Simulation summary

tetragonal WSi2 (I4/mmm, tetragonal), boron displaced off-center from the tungsten lattice site by RPBE (remark: not checked against measurements; only metastable, as the same atoms are lower as a pair) -> formation energy relative to that of B's most stable site (extreme Si-rich limit, where a native defect costs no energy) 0.36 eV
tetragonal MoSi2 (I4/mmm, tetragonal), B dopant on a Si site by RPBE (remark: not checked against measurements) -> formation energy relative to that of B's most stable site (extreme Si-rich limit, where a native defect costs no energy) 1.21 eV